Computed values

Formula  Case  Theory  Remark  Result
non-crystalline InGaZnO4  In atom (bonded to 6 O; 3.51 Å from the defect) at an O vacancy holding one H (charge -1; as H on metal; the missing O was bonded to 1 In, 1 Ga and 2 Zn; nearest metals Ga at 2.0 Å, In at 2.1 Å, Zn at 2.3 Å, Zn at 2.4 Å and In at 3.6 Å)  r2SCAN  such values missed their lab check, which had only other elements; a learned potential made the glass; it may ionize in a larger cell; metals trap two of the electrons, and in HSE06 such forms are almost never as stable as charge +1  quadrupole coupling C_Q of ¹¹⁵In -142 MHz; field-gradient asymmetry η 0.56
a-SiO2 with an OH site density of 4.1 sites/nm²  reaction O-H* + Ru(tmm)(CO)3 → O-Ru(CO)3(tmm·H)* (Ru(tmm)(CO)3 = tricarbonyl(trimethylenemethane)ruthenium) at a full inhibitor layer of trimethoxy(phenyl)silane (bound by SiPh(OMe)3 + H* → SiC8H11O2* + CH4O; 2.1 per nm²), less one molecule per cell,, cell footprint 1.45 nm², gas pressure set to 10 Pa  transition-state theory on optB88-vdW//r2SCAN+rVV10  not checked against measurements; from a constrained structure, not a true saddle; one patch of a glass that a learned potential made; the product can fall back, so it assumes a further step that takes 1 s; the reference layer relaxed to a lower form; the slab has a lower form; with estimated vibrations  log10 of the net rate per site in s⁻¹, ignoring competing reactions (150 °C) -8.6; log10 of the net rate per site in s⁻¹, ignoring competing reactions (250 °C) -7.5; log10 of the net rate per site in s⁻¹, ignoring competing reactions (350 °C) -8.2